Calculated properties

| Crystal | System | Method | Remark | Gibbs free energy of the reactant complex relative to the separated reactants at 25 °C [kJ mol⁻¹] | First transition-state free energy with respect to infinitely separated reactants (boron–fluorine bond formation and hydrogen transfer, 25 °C) [kJ mol⁻¹] | Gibbs energy of the addition intermediate at 25 °C measured from the isolated reactants [kJ mol⁻¹] | Relative free energy of TS2 at 25 °C (B-O cleavage, separated reactants taken as zero) [kJ mol⁻¹] | Gibbs free energy of the product complex relative to the separated reactants at 25 °C [kJ mol⁻¹] |
|---|---|---|---|---|---|---|---|---|
| the aqueous cleavage of the B-O bond of B(OH)2-OPO(OH)2 (a cluster model of borophosphosilicate glass) by HF | 3 further explicit waters, etchant at 1 mol/L, associative path | ωB97M-V/C-PCM//B3LYP-D4 | this method missed its lab check | -4.8 | 34.1 | -9.6 | -0.4 | -12.4 |